Calculated properties

[PBEsol on r2SCAN+rVV10 geometries] free-standing Hf0.5Zr0.5O2 slab (parent phase: polar orthorhombic Pca21, orientation: (001), cation layers: 6), polar along c, Hf and Zr alternating plane by plane, 1×2 supercell, 2 OH⁻ added to the positive end and 2 H⁺ added to the negative end of the polarization, 1 Mg replacing Hf and 1 missing O per 53 Å² cell, dopants placed in the outermost cation layer at the positive end (remark: the same calculation in r2SCAN+rVV10 missed its lab check; the doped film is only metastable with the dopants in the middle; includes a rearrangement of a face with the dopants in the middle): Mg dopant segregation energy from the center of the film (negative favors segregation) = -0.569 eV per Mg